formula  symmetry  case  method  remark  result  expt.
AlWMoTi  P4mm  -  rSCAN  -  calculated VBM–CBM gap 0.00 eV  -
Al₃GaIn₂Sb₆  P31m  -  LDA  doubtful: it includes the strain energy of another functional's geometry  formation energy -0.11 eV per atom  -
Sn₄Cu₂Fe  I4/mmm  -  PBEsol+DMFT  -  max. long-lived d moment (PM state) 0.579 Bohr magnetons; largest instantaneous d-shell moment m_inst 1.855 Bohr magnetons; ratio of the quasiparticle effective mass to the band mass 1.425  -
V₃HfP₂  I4mm  -  HSE06  -  calculated VBM–CBM gap 0.00 eV  -
Ga₃CuSb₂Te₂  P4̄m2  -  HSE06  -  electron effective mass 0.05 mₑ  -
LuYB₂  P1̄  -  PET-OMAD-S (machine-learned potential)  -  formation energy -0.38 eV per atom  -
ZrTa₅  P2/m  -  r²SCAN  -  volume 18.8 Å^3/atom  -
Al₃GaSc₂N₆  P3m1  -  r²SCAN  -  mh* (harmonic average over directions) 0.696 mₑ  -
Sn₂In₃GeSb₃  R3  -  HSE06  -  bulk modulus B0 36 GPa  -
InCu₃Ba  I4mm  -  r²SCAN  -  minimum optical phonon frequency ω_min at the Γ point (imaginary modes negative) -26.14 cm-1  -
BaSrH3Br  C2/m  -  PET-OMat-S (machine-learned potential)  -  bulk modulus B0 31 GPa  -
V3Ag  Cmmm  -  HSE06  -  volume 14.2 Å^3/atom  -
NbW₃C₂N₂  Pmm2  at the lattice parameters of Ta₃NbC₂N₂  r²SCAN  -  mean nearest-neighbor separation 2.221 Å; ⟨dNN⟩ (W site, 6-fold coordination) 2.232 Å  -
MnBaSO  P2₁/m  -  PBEsol  -  volume 19.0 Å^3/atom  -
AlGaPAs  R3m  -3% [0001] uniaxial strain  PBEsol on HSE06 bands with spin–orbit coupling  -  isotropically averaged electron mobility μe at 300 K 1474 cm² V⁻¹ s⁻¹; μn (∥ stress, 300 K) 712.1 cm² V⁻¹ s⁻¹; electron mobility μe at 300 K averaged over directions normal to the stress axis 1856 cm² V⁻¹ s⁻¹; hole mobility μh at 300 K (averaged over directions) 392.7 cm² V⁻¹ s⁻¹; hole mobility along the stress direction at 300 K 820.2 cm² V⁻¹ s⁻¹; 300 K mobility of holes averaged over directions perpendicular to the stress 179.0 cm² V⁻¹ s⁻¹  -
Cu3VSSe3  R3m  -  PET-OMAD-S+D3(BJ) (machine-learned potential)  -  minimum optical phonon frequency ω_min at the Γ point (imaginary modes negative) 70.37 cm-1  -
Al₂MgGeO₆  R3  -  rigid-ion Morse (force field)  -  minimum optical phonon frequency ω_min at the Γ point (imaginary modes negative) 223.1 cm-1  -
HfSnO4  Cmmm  at 5 GPa  r²SCAN  without LO-TO splitting  maximum zone-center phonon frequency (no LO-TO splitting) 812 cm-1  -
SnHfS₂Se₂  Cm  -1.5% [001] uniaxial strain  rVV10  -  minimum optical phonon frequency ω_min at the Γ point (imaginary modes negative) 46.12 cm-1  -
In₂PdPtTi₂  P6̄m2  -  r²SCAN  -  ρλ along the c-axis 5.439 10⁻¹⁶ Ω m²  -
NiLaC₂  Amm2  -  SG4  -  electronic DOS in a window of about ±0.2 eV centered on the Fermi energy 0.515 states/eV per atom; mean Fermi velocity ⟨vF⟩ 2.933 10⁵ m/s  -
RhCoW₂  Pmm2  -  AM05  -  volume 13.7 Å^3/atom  -
InCuTi₂  P4/mmm  -  r²SCAN  without LO-TO splitting  maximum zone-center phonon frequency (no LO-TO splitting) 260 cm-1  -
Zn₆AuCa₂  P3̄m1  -  HSE06  -  calculated VBM–CBM gap 0.00 eV  -
BaSrPdAg  Amm2  +1% biaxial strain in the (001) plane  r²SCAN  -  electronic DOS in a window of about ±0.2 eV centered on the Fermi energy 0.501 states/eV per atom; mean Fermi velocity ⟨vF⟩ 5.018 10⁵ m/s; strain energy per atom 0.960 meV atom⁻¹; average in-plane stress (σxx + σyy)/2 (tensile > 0) 0.495 GPa  -
Ag₄H₃F  I4/mmm  -  HSE06  -  electronic DOS in a window of about ±0.2 eV centered on the Fermi energy 0.030 states/eV per atom  -
AlGaScN₃  P3m1  -  r²SCAN  -  mh* (harmonic average over directions) 0.688 mₑ  -
Cs₅F₄Cl  C2/m  -  PET-MAD-S 1.6 (machine-learned potential)  -  volume 29.9 Å^3/atom  -
rhombohedral AlLaO₃  -  -1.6% [0001] uniaxial strain  r²SCAN  -  a 5.385 Å; unit cell dimension c 12.90 Å; calculated density 6.577 g/cm³; mean nearest-neighbor separation 2.023 Å; distance from oxygen to the closest atom in its first coordination shell 1.897 Å; distance from oxygen to the furthest atom in its first coordination sphere 1.897 Å  unstrained AlLaO3 (perovskite, R-3c): density 6.532 g/cm³ (from unit-cell volume); unstrained AlLaO3 (pseudo-cubic perovskite, R-3c): a = 3.79 Å (single crystal, pseudo-cubic lattice parameter)
SnGe₈Pb₃  Pmm2  external pressure of 1 GPa  HLE17  -  calculated VBM–CBM gap 0.00 eV  -
PtZrGe₂  P4/nmm  -  vdW-DF3-opt1  -  calculated VBM–CBM gap 0.00 eV  -
CsHO  Cmc2₁  (001)-plane biaxial strain: +3%, cell clamped out of plane  AK13  -  calculated lowest direct bandgap 6.328 eV  -